DFT results

InGaZnO4 (amorphous, quench rate = 3 K/ps), O atom (bonded to 2 In and 1 Ga at 1.82 to 2.16 Å) (the lower in coupling of 2 such), defect-free, quenched sample 2 by LAK on r2SCAN geometries (remark: such values missed their lab check; a learned potential made the glass) -> quadrupole coupling C_Q of ¹⁷O 3.90 MHz
a-In–Ga–Zn–O with cation ratio In:Ga:Zn = 2:2:1, O atom (of a hydroxyl; neighbours In at 2.23 Å (which has 6 O), In at 2.25 Å (6 O); H at 0.986 Å; 0.99 Å from the defect) at interstitial H (charge -1; as a hydroxyl; nearest metals Ga at 2.3 Å, In at 2.6 Å, In at 2.7 Å, Ga at 2.7 Å and In at 2.9 Å) by LAK on r2SCAN geometries (remark: such values missed their lab check; a learned potential made the glass; the structure isn't a minimum in HSE06; metals trap two of the electrons, and in HSE06 such forms are almost never as stable as charge +1) -> quadrupole coupling C_Q of ¹⁷O -5.32 MHz, field-gradient asymmetry η 0.24
amorphous In-Ga-Zn oxide (In:Ga:Zn = 4:2:3), O atom (bonded to 3 In and 1 Ga; 3.48 Å from the defect) at an O vacancy (charge +2; the missing O was bonded to 3 In; nearest metals In at 2.3 Å, In at 2.4 Å, In at 2.7 Å, Ga at 3.0 Å and Zn at 3.1 Å) by HSE06 on r2SCAN geometries (remark: such values missed their lab check; a learned potential made the glass; includes a lasting rearrangement of the glass; the sign means little, as η is near 1) -> quadrupole coupling C_Q of ¹⁷O 2.11 MHz
a-In–Ga–Zn–O with cation ratio In:Ga:Zn = 1:3:2, O atom (bonded to 1 In and 3 Zn at 1.92 to 2.20 Å), defect-free, quenched sample 1 by HSE06 on r2SCAN geometries (remark: such values missed their lab check; a learned potential made the glass) -> quadrupole coupling C_Q of ¹⁷O 2.28 MHz